Simulation summary

Formula & Symmetry & Case & Theory & Remark & Result \\
\hline
monoclinic Al7GaN8 & Cm & point defect W_Al, alloy with ordered site occupancy, 4b crystallographic site with 4 adjacent nitrogen atoms, 1.89 Å away on average & DD-RSH-CAM & - & nearest-neighbour W–N distance, charge state 0 2.00 Å; off-center distance of the W dopant, charge state 0 0.20 Å; nearest-neighbour W–N distance, charge state -2 2.12 Å; off-center distance of the W dopant, charge state -2 0.25 Å \\
AlN & - & point defect W_Al & HSE06 hybrid DFT & - & nearest-neighbour W–N distance, charge state 0 1.96 Å; off-center distance of the W dopant, charge state 0 0.38 Å; nearest-neighbour W–N distance, charge state -1 2.05 Å; off-center distance of the W dopant, charge state -1 0.52 Å; nearest-neighbour W–N distance, charge state -2 2.11 Å; off-center distance of the W dopant, charge state -2 0.25 Å \\
monoclinic Al3N4Y & Cm & point defect W_i, ordered alloy & DD-RSH-CAM & this charge state isn't settled & nearest-neighbour W–N distance, charge state +4 1.86 Å; nearest-neighbour W–N distance, charge state 0 1.81 Å; nearest-neighbour W–N distance, charge state -1 1.86 Å \\
monoclinic Al7N8Sc & Cm & point defect W_i, ordered alloy & r2SCAN meta-GGA & this charge state isn't settled & nearest-neighbour W–N distance, charge state +2 2.14 Å \\
monoclinic Al7BN8 & Cm & point defect W_Al, alloy with ordered site occupancy, 4b crystallographic site with 4 adjacent nitrogen atoms, 1.90 Å away on average & DD-RSH-CAM & - & nearest-neighbour W–N distance, charge state 0 1.98 Å; off-center distance of the W dopant, charge state 0 0.21 Å; nearest-neighbour W–N distance, charge state -1 2.03 Å; off-center distance of the W dopant, charge state -1 0.30 Å; nearest-neighbour W–N distance, charge state -2 2.11 Å; off-center distance of the W dopant, charge state -2 0.34 Å \\
hexagonal BN & - & point defect W_i & DD-RSH-CAM & - & nearest-neighbour W–N distance, charge state +3 2.24 Å; nearest-neighbour W–N distance, charge state +2 2.25 Å; nearest-neighbour W–N distance, charge state +1 2.26 Å; nearest-neighbour W–N distance, charge state 0 2.28 Å; nearest-neighbour W–B distance, charge state -1 2.22 Å \\
wurtzite InN & P63mc & interstitial W & HSE06 hybrid DFT & the guest may have taken a host atom's site; this charge state isn't settled & nearest-neighbour W–N distance, charge state +6 1.86 Å; nearest-neighbour W–N distance, charge state +5 1.86 Å \\